{"formula": "Mo2IrNi", "sg": "P4/mmm", "xc": "PBEsol", "ΔEf [eV/atom]": -0.16}
{"formula": "monoclinic Li₂CdSiSe₃Te", "sg": "Cm", "xc": "WC", "ΔEf [eV/atom]": -0.72}